r2SCAN predicts that Cu<sub>2</sub>ZnGeSeS<sub>3</sub> in Cm has a volume of 19.3 Å³ per atom.
r2SCAN predicts that Hf2NiP in P21/m has a volume of 16.1 Å³ per atom.
r2SCAN+rVV10 predicts that ScHf<sub>2</sub>Sb in I-4 has a volume of 22.4 Å³ per atom.
r2SCAN+rVV10 gives BaSn<sub>2</sub>P<sub>2</sub> in R-3m a volume of 31.9 Å³ per atom.